With PBE+D3(BJ), we obtain for a LiBeP(100) slab in P4/nmm (thickness t = 7.2 Å) (remark: doubtful: it includes the strain energy of another functional's geometry) an E_surf of 1.10 J/m^2. Calculations on a thin (010)-oriented layer of zirconium monosilicide (ZrSi) (ca. 10 Å thick, outermost zirconium exchanged for platinum) with revPBE yield a work function φ of 4.94 eV. Calculations on Hf2ZrS3Se3 in Cm with PET-OMAD-S+D3(BJ) (machine-learned potential) yield a bulk modulus K of 44 GPa. Calculations on rock-salt strontium selenide with DFT (PBE) yield a speed of sound (longitudinal, polycrystalline) of 4.189 km/s, a shear sound speed (polycrystalline) of 2.476 km/s and a θ_D from elastic constants of 259.2 K. Calculations on ordered W0.25Mo0.75O3 in Cm with rev-vdW-DF2 (remark: doubtful) yield a CBM effective mass of 0.84 mₑ. Calculations on Hf2SnGeO8 in Immm with TPSS (remark: doubtful: it includes the strain energy of another functional's geometry) yield a formation energy from the elements of -2.60 eV per atom. With DFT (PBE), we obtain for P replacing Te in Hg2ZnSeTe2 in I-4m2 (dopant: P, 25%) an a-axis lattice constant of 4.365 Å, a c of 19.05 Å, a doped-site bond distance d_avg, averaged over the 4 nearest neighbours of 2.433 Å and a ΔV_atom/V_atom of -6.437 %. With LAK, we obtain for Mn at a substitutional site in molybdenum (Mo) (1 of 32 replaced) (remark: doubtful: the cells may be in different spin or electronic states, so their differences needn't come from the stated change) an electronic density of states near the Fermi level (within about 0.4 eV) of 0.500 states/eV per atom, a spin polarization near the Fermi level of 4.02 %, a net magnetic moment of the simulation cell (spin only) of 2.359 μ_B and a max. atomic spin moment m_s of 3.563 μ_B. Calculations on a thin (111)-oriented layer of PtNi3 (slab thickness of about 8 Å) with DFT (PBE) yield a work function φ of 5.17 eV. Calculations on Mn replacing Ru in RuNiSi4 in P4/mmm (1 of 4 replaced) with vdW-DF-cx (remark: doubtful: it includes the strain energy of another functional's geometry) yield a substitution energy E_sub of 0.51 eV. Calculations on ordered Ga0.5Al0.5As0.5Sb0.5 in Pmm2 with PET-OMAD-S (machine-learned potential) yield an atomic volume of 25.7 Å³/atom. With DFT (PBE), we obtain for the (001) surface of FeB-type YNi in Pnma (11.0 Å film) a work function φ of 3.13 eV. With DFT (PBE), we obtain for Mg substituting for Fe in calcite-type FeBO3 in R-3c (1 in 8) a net magnetic moment of the simulation cell (spin only) of 4 μ_B and a max. atomic spin moment m_s of 3.728 μ_B. Calculations on a neutral missing Sn atom in cubic tin telluride (tin-rich, 32 atoms/cell) with DFT (PBEsol) (remark: doubtful) yield a formation energy E_f of 1.06 eV. Calculations on a neutral missing As atom in LiCoAs in P4/nmm (24-atom cell, μ_i = μ_i(pure element)) with DFT (PBEsol) yield a formation energy E_f of 2.90 eV. Calculations on a monoclinic Cr3Se4(001) slab (thickness t = 17.2 Å) with MACE-MPA-0 (machine-learned potential) yield an E_surf of 0.96 J/m^2.